DFT results

When interstitial Fe in wurtzite GaN in P63mc (in its lowest form at each charge) is calculated with DFT-HSE06 (remark: not checked against measurements), the change in defect formation energy at -1.5% volumetric strain under hydrostatic deformation, charge state +2, Fermi level at the VBM is 237 meV, the change in defect formation energy at +1.5% volumetric strain under hydrostatic deformation, charge state +2, Fermi level at the VBM is -230 meV, the ΔE_form (-2% biaxial strain, (001) plane, q = +2, EF at VBM) is 671 meV, the ΔE_form (+2% biaxial strain, (001) plane, q = +2, EF at VBM) is -346 meV, the ΔE_form (-1% strain, uniaxial stress ∥ [100], q = +2, EF at VBM, most stable orientation) is 179 meV and the ΔE_form (+1% strain, uniaxial stress ∥ [100], q = +2, EF at VBM, most stable orientation) is -49 meV.